Simulation summary

At the r2SCAN level, ordered Cd₀.₅Zn₀.₅S [Cm, No. 8] (remark: signs depend on the cell's orientation) shows a piezo constant e11 of 0.28 C/m2, a piezo constant e12 of -0.08 C/m2, a piezo constant e13 of -0.16 C/m2, a piezo constant e15 of 0.10 C/m2, a piezo constant e24 of -0.23 C/m2 and a piezo constant e26 of -0.10 C/m2.
At the r2SCAN level, MoNb₂O₈ [P1, No. 1] (remark: signs depend on the cell's orientation) shows a piezo constant e21 of -0.26 C/m2, a piezo constant e22 of 1.03 C/m2, a piezo constant e23 of -0.14 C/m2, a piezo constant e24 of -0.01 C/m2, a piezo constant e25 of -0.02 C/m2 and a piezo constant e26 of 0.03 C/m2.
At the r2SCAN+rVV10 and HSE06 level, MnInAlSe4 [I-4] (remark: signs depend on the cell's orientation) shows a piezo constant e14 of 0.17 C/m2, a piezo constant e15 of 0.03 C/m2, a piezo constant e31 of 0.03 C/m2 and a piezo constant e36 of 0.19 C/m2.
According to r2SCAN, LiGaSiO4 [Pna21] (remark: signs depend on the cell's orientation) has a piezo constant e15 of -0.14 C/m2, a piezo constant e24 of -0.20 C/m2, a piezo constant e31 of -0.11 C/m2, a piezo constant e32 of -0.21 C/m2 and a piezo constant e33 of 0.69 C/m2.